Computed values

compound; case; functional; remark; quadrupole coupling C_Q of ¹⁷O [MHz]; field-gradient asymmetry η
amorphous InGaZnO4 (cooled at 3 K/ps); "O atom (bonded to 1 In, 1 Ga and 2 Zn; to 1 In and 3 Zn without the defect; 1.83 Å from the defect) at an O vacancy (charge 0; the missing O was bonded to 1 In, 1 Ga and 1 Zn; nearest metals In at 1.7 Å, Zn at 2.0 Å, Ga at 2.1 Å, Zn at 2.8 Å and Ga at 3.1 Å)"; r²SCAN; "such values missed their lab check; a learned potential made the glass; it may ionize in a larger cell"; -2.75; 0.70